Task: estimate the r2SCAN+rVV10 result for orthorhombic K₃AlBi₂ (Ibam).
Answer: magnetization M 0.00 μ_B/atom

Task: estimate the r2SCAN+D3 result for BiTeBr (P3m1).
Answer: magnetization M 0.00 μ_B/atom

Task: estimate the r²SCAN result for rhombohedral MnVReO₇ (R3).
Answer: magnetization M 0.00 μ_B/atom

Q: What does r²SCAN give for cubic hafnium trihydride (Fm3̄m)?
A: The magnetization M is 0.00 μ_B/atom.

Task: estimate the r²SCAN result for hexagonal La₂Ir₉Pb₂B₄ (P6/mmm).
Answer: magnetization M 0.00 μ_B/atom

Q: What does r2SCAN+rVV10 give for orthorhombic LiNbN₂ (Pnma)?
A: The magnetization M is 0.00 μ_B/atom.

Q: What does PBEsol give for A15 vanadium-gallium (remark: the magnetic order is undecided)?
A: The magnetization M is 0.07 μ_B/atom.

Q: What does r2SCAN+rVV10 give for rhombohedral Ca₂ThP₂ (R3̄m)?
A: The magnetization M is 0.00 μ_B/atom.

Q: What does r2SCAN+U give for orthorhombic NaNi₂TeO₆ (C222₁)?
A: The magnetization M is 0.00 μ_B/atom.

Task: estimate the r2SCAN+rVV10 result for NiSe2 (P-3m1).
Answer: magnetization M 0.00 μ_B/atom

Task: estimate the r2SCAN+rVV10 result for orthorhombic EuS₃ (Aea2) (remark: the magnetic order is undecided).
Answer: magnetization M 1.75 μ_B/atom

Q: What does r2SCAN+rVV10 give for monoclinic Li₄CrO₂F₃ (P2₁/m)?
A: The magnetization M is 0.00 μ_B/atom.

Task: estimate the r2SCAN+rVV10 result for NaMn4AsTe3 (P4mm).
Answer: magnetization M 0.00 μ_B/atom

Task: estimate the PBE result for α-sodium cobalt oxide.
Answer: magnetization M 0.00 μ_B/atom

Task: estimate the r2SCAN+D4 result for rhombohedral TiSbI₃Cl₄ (R3̄).
Answer: magnetization M 0.00 μ_B/atom

Q: What does r²SCAN give for orthorhombic AcPtIn₂ (Cmcm)?
A: The magnetization M is 0.00 μ_B/atom.